TiAl2 (I41/amd) by HISS -> N(E) within ~0.4 eV of E_F 0.302 states/eV per atom
Y2Cu4AlGe3 (C222) by PBEsol -> N(E) within ~0.4 eV of E_F 0.315 states/eV per atom
tantalum disilicide (P3212) by rev-vdW-DF2 -> N(E) within ~0.4 eV of E_F 0.296 states/eV per atom
MnPd6In (P4/mmm), Tl substitutional on In, site fraction 1/4 by rMS-RPBEl -> N(E) within ~0.4 eV of E_F 0.794 states/eV per atom, spin polarisation of the electronic states near the Fermi level -1.38 %, cell spin magnetic moment 18.41 μ_B, maximum local spin moment 4.047 μ_B
CsCl-type TmCd, In substitutional on Cd, site fraction 1/16 by PBEsol -> N(E) within ~0.4 eV of E_F 3.806 states/eV per atom, spin polarisation of the electronic states near the Fermi level -83.93 %, cell spin magnetic moment 20.6 μ_B, maximum local spin moment 1.294 μ_B
VCrB2 (Amm2) by LAK -> N(E) within ~0.4 eV of E_F 0.479 states/eV per atom
Sn2GeSi (P-6m2), neutral missing Sn atom (next to 3 Ge and 1 Sn), 32 atoms per supercell by r2SCAN -> N(E) within ~0.4 eV of E_F 0.169 states/eV per atom
Ca3Cu2Zn2Sb4 (P-3m1), neutral missing Cu atom, 44 atoms per supercell by r2SCAN+D3(BJ) -> N(E) within ~0.4 eV of E_F 0.101 states/eV per atom
VAu4 (Fmmm), neutral Au vacancy (next to 12 Au), 30-atom cell by PBEsol -> N(E) within ~0.4 eV of E_F 0.675 states/eV per atom, spin polarisation of the electronic states near the Fermi level 0.32 %, cell spin magnetic moment 0.226 μ_B, maximum local spin moment 1.289 μ_B
MgAg12Sn3 (P4/mmm), neutral Ag vacancy (site 4 of 5), 32-atom cell by PBEsol -> N(E) within ~0.4 eV of E_F 0.322 states/eV per atom
La2IrIn8 (P4/mmm), neutral In-on-La antisite, 33-atom cell by r2SCAN+SOC -> N(E) within ~0.4 eV of E_F 0.409 states/eV per atom
NbW7 (P4/mmm) by r2SCAN+SOC -> N(E) within ~0.4 eV of E_F 0.360 states/eV per atom
Ti2NbSn (P4/mmm), Hf substitutional on Ti, site fraction 1/16 by PBEsol -> N(E) within ~0.4 eV of E_F 0.847 states/eV per atom
HfZr2Zn3 (P4/mmm), neutral O interstitial, 24-atom cell by LDA -> N(E) within ~0.4 eV of E_F 0.502 states/eV per atom
SnMoO4 (I41md) by r2SCAN (remark: not the ground state) -> N(E) within ~0.4 eV of E_F 0.159 states/eV per atom, spin polarisation of the electronic states near the Fermi level 97.81 %, maximum local spin moment 1.753 μ_B
InSnSb (R3m), Tl substitutional on In (site 1 of 2), site fraction 1/8 by TM -> N(E) within ~0.4 eV of E_F 0.422 states/eV per atom
Sr3Rh8B6 (Fmmm) by r2SCAN+SOC -> N(E) within ~0.4 eV of E_F 0.262 states/eV per atom
Fe5PtPd2Ni2 (P4mm), Pb substituting for Pd (site 1 of 2), 25% Pb by PBEsol -> N(E) within ~0.4 eV of E_F 0.825 states/eV per atom, spin polarisation of the electronic states near the Fermi level -51.91 %, cell spin magnetic moment 31.21 μ_B, maximum local spin moment 2.877 μ_B
B2 RhAl (Pm-3m), Y substituting for Rh, 1 in 16 by HSE06 -> N(E) within ~0.4 eV of E_F 0.258 states/eV per atom
Pd4Au3Al (I4/mmm), neutral missing Au atom (next to 4 Au and 8 Pd), 32 atoms per supercell by HSE12s -> N(E) within ~0.4 eV of E_F 0.198 states/eV per atom
Ti2Al (P63/mmc), neutral Ti vacancy (11-fold site), 36-atom cell by r2SCAN+rVV10 -> N(E) within ~0.4 eV of E_F 1.013 states/eV per atom
Y4Pd2Ag (R-3m) by HISS -> N(E) within ~0.4 eV of E_F 0.597 states/eV per atom
SrPtGa3 (C2/c), Li substitutional on Ga (5-fold site), site fraction 1/18 by LDA -> N(E) within ~0.4 eV of E_F 0.371 states/eV per atom
Pd2Au5Ag (Pbam), Cu substitutional on Ag, site fraction 1/4 by HSE06 -> N(E) within ~0.4 eV of E_F 0.236 states/eV per atom
AgGa2Al5 (C2/m), Cu substitutional on Ag, site fraction 1/4 by r2SCAN+SOC -> N(E) within ~0.4 eV of E_F 0.318 states/eV per atom
RbCuFCl2 (I4/mcm) by PBEsol -> N(E) within ~0.4 eV of E_F 0.220 states/eV per atom
Hf8C4N3 (C2/m), neutral O interstitial, 30 atoms per supercell by PBEsol -> N(E) within ~0.4 eV of E_F 0.237 states/eV per atom
Ni3In (Pm-3m), Sn substitutional on Ni, site fraction 1/24 by optPBE-vdW -> N(E) within ~0.4 eV of E_F 1.117 states/eV per atom, maximum local spin moment 0.003 μ_B
CoPtZn2 (Fm-3m) by LDA (remark: doubtful) -> N(E) within ~0.4 eV of E_F 0.737 states/eV per atom
Ba3Pt4Sn4 (I-43m) by r2SCAN -> N(E) within ~0.4 eV of E_F 0.589 states/eV per atom, Voigt–Reuss–Hill shear modulus 13.87 GPa, Young's modulus (Voigt–Reuss–Hill average) 39.17 GPa, C11 115.5 GPa, C12 53.74 GPa, C44 7.58 GPa
A15 V3Ge (Pm-3n), Re substitutional on Ge, site fraction 1/8 by TM -> N(E) within ~0.4 eV of E_F 1.114 states/eV per atom
WMnFe4 (F-43m), neutral missing Fe atom, 24 atoms per supercell by PBEsol -> N(E) within ~0.4 eV of E_F 1.097 states/eV per atom, spin polarisation of the electronic states near the Fermi level -8.82 %, cell spin magnetic moment 35.06 μ_B, maximum local spin moment 3.072 μ_B